Task: estimate the HSE06+D3 result for HfCdBr6 [#146].
Answer: theoretical direct gap Eg^dir 4.09 eV and density ρ 5.33 g/cc